Simulation summary

Task: estimate the DFT-PBEsol result for ScAg₅ (space group C2/m).
Answer: elastic Debye temperature 246.5 K

Task: estimate the r2SCAN+SOC result for Hg₄PbTe₅ (space group R3̄m) (remark: doubtful).
Answer: density of states within about 0.2 eV of the Fermi level 0.430 states/eV per atom